{"formula": "KHI2(100) surface", "sg": "I4/mcm", "case": "slab thickness = 3.9 Å", "xc": "vdW-DF3-opt1", "surface energy [J m-2]": 0.21}
{"formula": "MnFe5Co2", "sg": "Cmm2", "xc": "PBEsol", "remark": "without LO-TO splitting", "top zone-centre optical mode [cm⁻¹]": 330}
{"formula": "LiLa2AuO2Se2", "sg": "P-4m2", "case": "neutral V_Au, simulation box of 32 atoms", "xc": "r2SCAN", "mean radial shift ⟨Δr⟩ of the defect's first neighbours (negative if inward) [Å]": -0.097, "largest host-atom relaxation distance [Å]": 0.159}
{"formula": "CsNa2TaS4", "sg": "I-42m", "case": "(100) surface, 10.8 Å film", "xc": "PET-MAD-S 1.6+D3(BJ) (machine-learned potential)", "surface energy [J m-2]": 0.36}
{"formula": "Nb2W6Mo3", "sg": "C2/m", "xc": "PET-OMAD-S (machine-learned potential)", "average volume per atom [Å³ per atom]": 15.9}
{"formula": "V3Mo2Cr4(10-10) surface", "sg": "P-3m1", "case": "slab thickness = 14.4 Å", "xc": "N12", "density of states N(E) averaged over approximately EF ± 0.2 eV [states/eV per atom]": 0.843}
{"formula": "Sc2Fe3Ir", "sg": "R-3m", "case": "Mn substituting for Fe, 1 in 12", "xc": "r2SCAN", "remark": "doubtful", "ΔE_sub [eV]": 0.14}
{"formula": "LaRhPdSbAs", "sg": "P4/nmm", "xc": "SevenNet-0 (machine-learned potential)", "bulk modulus B [GPa]": 113}
{"formula": "Ti4NiGe3", "sg": "I4/mcm", "case": "(101) surface, 11.0 Å film", "xc": "HISS", "magnetic moment [μB/atom]": 0.55}
{"formula": "La3YSb4", "sg": "Cmmm", "case": "neutral V_Sb (next to 4 La and 2 Y), simulation box of 32 atoms", "xc": "N12", "density of states N(E) averaged over approximately EF ± 0.4 eV [states/eV per atom]": 0.409}
{"formula": "RaSr3S4", "sg": "Cmmm", "case": "Y_Sr (site 2 of 2), Y doping level: 8.33%", "xc": "r2SCAN", "unit-cell edge length a [Å]": 8.726, "unit-cell parameter b [Å]": 12.32, "c-axis length [Å]": 4.343, "mean dopant–neighbour distance over the 6 closest atoms [Å]": 2.880, "ΔV/V (per-atom volumes) [%]": -1.988}
{"formula": "BiInMn2O6", "sg": "R3", "case": "Co_Mn (site 1 of 2), 1 out of 8", "xc": "r2SCAN", "largest atomic spin magnetic moment [μB]": 3.834}
{"formula": "Heusler MnCu2In", "case": "Re_Mn, 1 out of 8", "xc": "r²SCAN+rVV10", "density of states N(E) averaged over approximately EF ± 0.4 eV [states/eV per atom]": 0.305, "spin polarisation of the electronic states near the Fermi level [%]": -21.79, "largest atomic spin magnetic moment [μB]": 4.091}
{"formula": "double perovskite Ba2MgUO6", "case": "neutral V_Ba, relative to the pure elements, supercell of 40 atoms", "xc": "PBEsol", "defect formation enthalpy ΔHf [eV]": 8.38}
{"formula": "Nb2Ru2Au", "sg": "P4/mbm", "case": "Ni_Au, 1 out of 6", "xc": "PBEsol", "density of states N(E) averaged over approximately EF ± 0.4 eV [states/eV per atom]": 0.679}
{"formula": "Hf3Zr2TiN6", "sg": "P-3m1", "case": "P_N (site 3 of 3), 1 out of 24", "xc": "r2SCAN", "remark": "doubtful", "ΔE_sub [eV]": 2.96}